Computed values

RPBE gives interstitial H at the coincidence interface of Si-terminated NiSi2(111) with Ta-terminated WC-type TaN(0001) (one solute atom per 0.88 nm², matched at 7:12 surface cells, rotated by 10.9°, TaN strained by -1% and -1%) (remark: the same calculation in r2SCAN missed its lab check; an idealized interface, with no sites tried inside the TaN; the conductor would break within itself first) a Rice-Wang strengthening energy per solute atom (positive = strengthening, negative = embrittling), solute remaining on the NiSi2 surface of -0.10 eV.